Simulation summary

Compound, Symmetry, System, Theory, Remark, Result
electron-induced dipolar dissociation of gaseous RuF2Cl into F⁻ and RuFCl⁺, -, -, B2GP-PLYP-D3(BJ)//ωB97X-D3(BJ), not checked against measurements, thermodynamic threshold (T = 0 K) 10.04 eV
c-elemental silicon, -, "B-Al pair (B_Si–Al_Si), charge -1, C3v symmetry, local vibrational mode: the only one, 2-fold degenerate", r2SCAN, -, mode kinetic energy fraction on the defect B 0.79; fractional contribution to the mode kinetic energy from a Si neighbour 2.04 Å away from the B of the defect 0.07; fraction of the mode's kinetic energy on a Si atom 2.05 Å from the defect's B atom (larger fraction of 2 such atoms) 0.06; mode KE fraction on one Si at 2.05 Å from defect B (lower of 2 values) 0.06
As2 Cu1 Lu1, "P4/nmm, #129", at the r2SCAN equilibrium geometry, r²SCAN with spin–orbit coupling + Boltzmann transport with a constant relaxation time, the same calculation in r2SCAN missed its lab check on Hall coefficients for a constant mean free path; the mean Hall coefficient's sign depends on the scattering that is assumed; so anisotropic that a polycrystal's value can lie far from the mean, low-field Hall coefficient R_0 for H ∥ a at T = 295 K -12.3 ×10⁻¹⁰ m³/C; ordinary part of the weak-field Hall coefficient at 295 K for H//c (R_H < 0 if electron-like) 0.294 ×10⁻¹⁰ m³/C; directional mean of the ordinary Hall coefficient for ω_cτ ≪ 1 at 295 K (R_H < 0 for electrons) -8.12 ×10⁻¹⁰ m³/C
anatase TiO2, I41/amd, "Al on Ti's site next to interstitial H, charge 0, atom: O with 1 H at 0.98 Å, 1 Al at 1.96 Å and 2 Ti at 2.10 to 2.22 Å, 1.0 Å from the defect", r2SCAN, -, ground-state q_Bader(O) -1.38 e; Δq_Bader(O) relative to the pristine bulk -0.22 e
Al3 Pd2, "P-3m1, #164", Pd vacancy, RPBE, the same calculation in r2SCAN missed its lab check on diffusion in compounds; a lower path may exist, "c-axis migration barrier 2.11 eV; activation enthalpy for diffusion parallel to c, ΔH_f + ΔH_m, at stoichiometry and 300 °C 3.02 eV"
"4H-SiC(0001), with one H on each top Si atom, after adsorbing 2.0 H per nm²", -, 0.98 nm² cell, r²SCAN+rVV10, "a rebuilt layer, which a real surface needn't reach; on the hexagonally stacked one of this polytype's two terraces", "mean net atomic charge (Bader) before modification, surface Si that gains 1 added H neighbors 2.89 e; mean Bader charge of surface Si bonded to 1 added H, after modification 2.88 e; mean Si–C back-bond length before modification, for back bonds that stay intact, surface Si bonded to 1 of the added H 1.885 Å; mean Si–C back-bond length after modification, intact back bonds of surface Si bonded to 1 added H 1.860 Å"
isolated neutral B–Br diatomic system, -, "lowest potential curve found, separated-atom asymptote set to zero", scalar-relativistic r²SCAN, not checked against measurements, two-body interaction energy at 0.125 Å separation 8360.1 eV; two-body interaction energy at 0.15 Å separation 6031.5 eV; two-body interaction energy at 0.2 Å separation 3448.3 eV; two-body interaction energy at 0.25 Å separation 2184.2 eV; two-body interaction energy at 0.3 Å separation 1494.7 eV; two-body interaction energy at 0.35 Å separation 1060.8 eV
beta-Si3N4, P63/m, "H on N's site, 2c (on the threefold axis) N site, neutral, H relaxed off the site, 1e20 defects/cm³, averaged over directions", HSE06 (partly with r²SCAN force constants) + T-matrix and Boltzmann transport, "the same calculation in r2SCAN missed its lab check; this method makes the pure crystal's conductivity far too high; rough, as an atom is too loosely held to be harmonic", lattice thermal conductivity at 300 K with defect scattering from the mass difference only 191 W/(m·K); lattice thermal conductivity at 300 K with defect scattering from force-constant changes only 80.0 W/(m·K)